Compound  Case  Functional  Shortest distance from the molecule's N to the surface's Pt [Å]  Shortest distance from the molecule's Hf to the surface's Pt [Å]  Height of the precursor's Hf above the undisturbed layer's top heavy atom [Å]  Net Bader charge of the adsorbed molecule [e]
bare Pt(111)  tetrakis(dimethylamido)hafnium adsorbed on a full inhibitor layer of bis(dimethylamino)dimethylsilane (bound by SiMe2(NMe2)2 → SiC6H17N2* + ½ H2; 1.2 per nm²), less one molecule per cell,, 1.67 nm² cell  r²SCAN+rVV10  2.09  2.79  -2.2  0.57